Calculations on Na4AsBr [I4/mmm] (-3% biaxial strain in the (001) plane) with PET-OMAD-S (machine-learned potential) yield a volume of 26.7 Å³ per atom.
Calculations on WNbS2Te2 [P-6m2] with PBE+D3(BJ) yield a density of states within about 0.2 eV of the Fermi level of 0.663 states/eV per atom.
Calculations on RhPtTi2 [P4/mmm] with SevenNet-l3i5 (machine-learned potential) yield an elastic constant C11 of 189.6 GPa, an elastic constant C12 of 201.2 GPa, an elastic constant C13 of 169.9 GPa, an elastic constant C33 of 272.0 GPa and an elastic constant C44 of 48.81 GPa.
Calculations on Cs2PbSnI6 [P4/m] with GGA-PBEsol yield a volume of 46.3 Å³ per atom.